First-principles data

Cd5TeSe4 (I-4), (312) surface; r2SCAN+rVV10; E_surf: 0.45 J/m²
SbSe2 (010) surface (C2/m); r2SCAN+rVV10; E_surf: 0.35 J/m²
BaGa2GeSe6 (P1), (1-20) surface; r²SCAN; E_surf: 0.44 J/m²
Al11O15N (110) surface (Cm); r2SCAN+rVV10; E_surf: 1.96 J/m²
Ti4Ni2As3 (131) surface (Amm2), non-spin-polarized; r²SCAN; E_surf: 1.51 J/m²
ZrSnF6 (001) surface (P2/c); r2SCAN+rVV10; E_surf: 0.45 J/m²
TiIn (110) surface (P4/mmm); r²SCAN; E_surf: 1.29 J/m²
LiSCN (011) surface (Pnma); r2SCAN+rVV10; E_surf: 0.19 J/m²
rock-salt BaTe (100) surface (Fm-3m); r2SCAN+rVV10; E_surf: 0.38 J/m²
Sc5O7 (1-11) surface (P-1); r²SCAN; E_surf: 1.09 J/m²
CoZn3 (001) surface (I4/mmm); r²SCAN; E_surf: 1.53 J/m²
Ca8Y (301) surface (I4/mmm); r²SCAN; E_surf: 0.57 J/m²
TiCr2Ni9 (113) surface (P4/mmm); PBEsol; E_surf: 2.43 J/m²
CuHg2AlS4 (100) surface (I-42m); r²SCAN; E_surf: 0.43 J/m²
beta′-Mg9Si5 (11-22) surface; r²SCAN; E_surf: 0.95 J/m²
Ag2CdGeTe4 (101) surface (I-4); r²SCAN; E_surf: 0.26 J/m²
Li4MgGe (10-10) surface (P-3m1); r²SCAN; E_surf: 0.56 J/m²
CdZn2Te3 (33-1) surface (Cc); r2SCAN+rVV10; E_surf: 0.41 J/m²
MnFeSn4 (101) surface (I422); r²SCAN; E_surf: 0.71 J/m²
PbTi3O7 (P21/m), (011) surface; r2SCAN+rVV10; E_surf: 0.89 J/m²
MoMnP (013) surface (Pnma); r²SCAN; E_surf: 1.70 J/m²
LaVGe3 (10-10) surface (P6_3/mmc); PBEsol; E_surf: 1.20 J/m²
Nb3N2 (R-3c), (10-11) surface; r²SCAN; E_surf: 2.48 J/m²
Ta4NiGa (201) surface (P4/nbm), non-spin-polarized; r²SCAN; E_surf: 2.85 J/m²
HfCoSi3 (111) surface (Cmmm), non-spin-polarized; r²SCAN; E_surf: 1.84 J/m²
MgCoGa (121) surface (Imma); r²SCAN; E_surf: 1.30 J/m²
Y4Ni3C5 (201) surface (C2/m), non-spin-polarized; r²SCAN; E_surf: 1.45 J/m²
Cu2Ga2Te3Se (C2), (101) surface; r2SCAN+rVV10; E_surf: 0.53 J/m²
Co2GaAl (Fm-3m), (211) surface; r²SCAN; E_surf: 2.31 J/m²
TiAuAl (P63/mmc), (10-12) surface; r²SCAN; E_surf: 1.52 J/m²
Sr3B2S6 (001) surface (C2/c); r²SCAN; E_surf: 0.32 J/m²
ScFe2Si2 (100) surface (Pbcm); r²SCAN (remark: may be polar); E_surf: 2.27 J/m²